Simulation summary

Within r2SCAN+rVV10, a surface Ru atom (bonded to 6 Al and 4 Ru, and to 2 C of the adsorbate; 0.2 Å above the adsorbate-free surface's top heavy atom) beside intact adsorbed CoCp2 on bare RuAl(110) (coverage 1.00 per nm²) (remark: partly dissociated, with a bond stretched by over 18%; may be in another magnetic state; at best metastable, as a reacted form is lower) is found to have a d_min(Ru–Al) of 2.55 Å, a max. Ru-Al bond distance of 2.69 Å, a shortest Ru–Ru bond length of 2.85 Å, a largest bonded Ru–Ru distance of 3.13 Å, a minimum substrate–adsorbate bond length d(Ru–C) of 2.19 Å and a maximum bond length r_max(Ru–C_ads) of 2.23 Å.